DFT results

formula, space group, method, result, experimental value
tetragonal K2CaZr(C2O4)4·8H2O, I-4, r2SCAN+rVV10, linear pressure coefficient of Eg 2.1 meV/GPa; computed derivative of the band gap with respect to ln V -0.06 eV; computed volume deformation potential of the minimum direct band gap -0.02 eV; bulk modulus (K) 31.3 GPa, -
orthorhombic MnTiSb2O8, Cmmm, r2SCAN+U, linear pressure coefficient of Eg 3.2 meV/GPa; computed derivative of the band gap with respect to ln V -0.59 eV; computed volume deformation potential of the minimum direct band gap -0.30 eV; d ln M/d ln V 0.10; bulk modulus (K) 184 GPa, -
orthorhombic Ba2MnTaO6, Pnma, r2SCAN+U, linear pressure coefficient of Eg -24.1 meV/GPa; computed derivative of the band gap with respect to ln V 3.38 eV; d ln M/d ln V 0.25; bulk modulus (K) 141 GPa, -
tetragonal Ba2CaWO6, I4/m, r²SCAN, linear pressure coefficient of Eg 12.6 meV/GPa; computed derivative of the band gap with respect to ln V -1.56 eV; computed volume deformation potential of the minimum direct band gap -1.78 eV; bulk modulus (K) 124 GPa, -
trigonal Li2BaMnV2O8, P-3, r2SCAN+U, linear pressure coefficient of Eg -63.8 meV/GPa; computed derivative of the band gap with respect to ln V 5.34 eV; computed volume deformation potential of the minimum direct band gap 5.38 eV; d ln M/d ln V 0.06; bulk modulus (K) 83.7 GPa, -
orthorhombic CoPdPt2O6, Cmmm, r2SCAN+U, linear pressure coefficient of Eg 14.5 meV/GPa; computed derivative of the band gap with respect to ln V -3.15 eV; computed volume deformation potential of the minimum direct band gap -3.15 eV; d ln M/d ln V 0.00; bulk modulus (K) 217 GPa, -
orthorhombic Ca3CrN3, Cmcm, r²SCAN, linear pressure coefficient of Eg -17.3 meV/GPa; computed derivative of the band gap with respect to ln V 1.61 eV; computed volume deformation potential of the minimum direct band gap 1.61 eV; d ln M/d ln V 0.83; bulk modulus (K) 93.4 GPa, -
orthorhombic Ca2CuCoN2, Pmmm, r²SCAN, linear pressure coefficient of Eg -8.5 meV/GPa; computed derivative of the band gap with respect to ln V 0.85 eV; computed volume deformation potential of the minimum direct band gap 1.84 eV; d ln M/d ln V 0.66; bulk modulus (K) 101 GPa, -
CaSiO3-walstromite, -, r²SCAN, linear pressure coefficient of Eg 55.6 meV/GPa; computed derivative of the band gap with respect to ln V -4.45 eV; computed volume deformation potential of the minimum direct band gap -4.45 eV; bulk modulus (K) 80.0 GPa, "CaSiO3 (perovskite, Pm-3m): bulk modulus = 246 GPa (third-order Birch-Murnaghan fit, X-ray diffraction compression)"
monoclinic C18H30O24Zn3, C2, r2SCAN+rVV10, linear pressure coefficient of Eg -87.8 meV/GPa; computed derivative of the band gap with respect to ln V 2.92 eV; computed volume deformation potential of the minimum direct band gap 2.60 eV; bulk modulus (K) 33.3 GPa, -
Li2PdP2O7, Imma, r²SCAN, linear pressure coefficient of Eg -31.1 meV/GPa; computed derivative of the band gap with respect to ln V 0.85 eV; computed volume deformation potential of the minimum direct band gap 0.68 eV; bulk modulus (K) 27.3 GPa, -
rhombohedral Bi6SiTe10, R-3m, r2SCAN+rVV10, linear pressure coefficient of Eg -142 meV/GPa; computed derivative of the band gap with respect to ln V 4.12 eV; computed volume deformation potential of the minimum direct band gap 4.12 eV; bulk modulus (K) 29.0 GPa, -
tetragonal HfTi2Pt4Sb4, I-42m, r²SCAN, linear pressure coefficient of Eg 1.6 meV/GPa; computed derivative of the band gap with respect to ln V -0.21 eV; computed volume deformation potential of the minimum direct band gap -0.49 eV; bulk modulus (K) 131 GPa, -
Ag3Bi7S12, C2/m, r²SCAN, linear pressure coefficient of Eg -29.0 meV/GPa; computed derivative of the band gap with respect to ln V 1.16 eV; computed volume deformation potential of the minimum direct band gap 1.16 eV; bulk modulus (K) 40.1 GPa, -
monoclinic C2H8Li2N8O8, C2/c, r2SCAN+rVV10, linear pressure coefficient of Eg -52.5 meV/GPa; computed derivative of the band gap with respect to ln V 1.64 eV; computed volume deformation potential of the minimum direct band gap 1.44 eV; bulk modulus (K) 31.2 GPa, -
rhombohedral PtO2N2, R-3m, r2SCAN+rVV10, linear pressure coefficient of Eg 17.4 meV/GPa; computed derivative of the band gap with respect to ln V -0.43 eV; computed volume deformation potential of the minimum direct band gap -0.70 eV; bulk modulus (K) 24.4 GPa, -